Crystal	Symmetry	Method	Result
CoNiBeSi	P42/mmc	DFT-r2SCAN	G-modulus 119.1 GPa; Young's modulus E 303 GPa
orthorhombic Ba2SrO3 (barium strontium oxide)	Immm	r2SCAN+rVV10	volumetric mass density 5.79 g/cm³; E_hull (compound itself excluded from the hull) 21 meV/atom; E_coh 5.37 eV/atom